First-principles data

We ran GGA-PBEsol on Sr2HfPbO6 (I4/m) and found that its density is 7.780 g/cm³, its mean distance to the nearest neighbour is 2.172 Å, its lattice constant a is 5.779 Å, its lattice constant c is 8.398 Å and its mean distance from the Pb site to its 6 nearest neighbours is 2.155 Å. We ran r²SCAN+rVV10 on Rb2TeCl3Br3 (R3m) and found that its computed smallest direct gap is 2.661 eV. We ran rev-vdW-DF2 on Cd2Si2P3I3 (Cm) and found that its density of states within about 0.2 eV of the Fermi level is 0.219 states/eV per atom. When K2CdF2Br2 (P4/mmm) is calculated with rev-vdW-DF2, the computed band gap is 2.8 eV. We ran GGA-PBEsol on Sr3ZrTi2O9 (P-3m1) and found that its volume is 13 Å³ per atom. We ran PET-OMat-S (machine-learned potential) on NaAgB2S4 (I422) and found that its lowest optical phonon at the zone centre (negative if imaginary) is -49.11 cm⁻¹. When Sn2GeSi (R3m) (at 1.5 GPa) is calculated with GGA-PBEsol (remark: without LO-TO splitting), the highest zone-center phonon frequency is 373 cm⁻¹. We ran PET-OMat-S (machine-learned potential) on ScGa2AlN4 (P-42m) and found that its elastic constant C44 is 100.2 GPa. We ran MACE-MPA-0+D3(BJ) (machine-learned potential) on Y3AlO6 (Cm) and found that its formation energy is -3.5 eV per atom. We ran HSE06@PBE on MgPbS2 (Pmmn) and found that its computed band gap is 1.7 eV. We ran GGA-PBE on CoNi2TeO6 (R3) and found that its largest spin moment on one atom is 2.463 μB. We ran PET-OMat-S (machine-learned potential) on Ba2FeTaO6 (P4/mmm) and found that its elastic constant C44 is 96.47 GPa, its Poisson's ratio (Hill average) is 0.235, its longitudinal speed of sound in a polycrystal is 6.030 km/s, its transverse speed of sound in a polycrystal is 3.549 km/s and its elastic Debye temperature is 487.3 K. We ran PBE+D3(BJ) on Hf3ZrS8 (P2/m) and found that its mean distance from the Zr site to its 6 nearest neighbours is 2.553 Å. When AgNbS3 (R3c) is calculated with GGA-PBEsol, the density is 5.025 g/cm³, the mean distance to the nearest neighbour is 2.364 Å, the lattice constant a is 6.339 Å, the lattice constant c is 16.92 Å and the mean distance from the Ag site to its 6 nearest neighbours is 2.620 Å. We ran r2SCAN meta-GGA on a 2D sheet of BaBrI and found that its mean electron effective mass is 0.85 electron masses. When HfGeSiO6 (P2) is calculated with GGA-PBEsol, the formation energy is -2.6 eV per atom. When MnFePtPd5 (Pmmm) is calculated with GGA-PBE, the volume is 15 Å³ per atom. When NbHf3Se2Te6 (P3m1) is calculated with rev-vdW-DF2, the formation energy is -0.7 eV per atom. When MgSnN2 (P3m1) (at 16 GPa) is calculated with MACE-MPA-0 (machine-learned potential), the lowest optical phonon at the zone centre (negative if imaginary) is 124.7 cm⁻¹. We ran GGA-PBE on Li8HfO6 (R-3) (+3% uniaxial strain along [0001], other dimensions held) and found that its hole mass (harmonic mean over directions) is 1.871 m_e, its energy relative to the unstrained cell is 3.893 meV/atom and its uniaxial stress, positive in tension is 4.954 GPa. When AgCuPdSn (Pm) is calculated with SevenNet-0 (machine-learned potential), the lowest optical phonon at the zone centre (negative if imaginary) is 46.87 cm⁻¹. When HgZnS2 (P3m1) (-0.8% uniaxial strain along [0001]) is calculated with HSE06@PBE, the computed smallest direct gap is 1.340 eV. When Co6PtPd (P4/mmm) (on the lattice of Co6PtNi) is calculated with GGA-PBEsol, the density of states within about 0.2 eV of the Fermi level is 1.132 states/eV per atom, the spin polarisation near the Fermi level is -64.65 % and the largest spin moment on one atom is 1.692 μB. When Fe3Al (Fm-3m) (at 2.5 GPa) is calculated with WC, the computed band gap is 0.0 eV. Experiment gives Fe3Al (Fm-3m) at ambient pressure a band gap of 0 eV (metallic, no gap).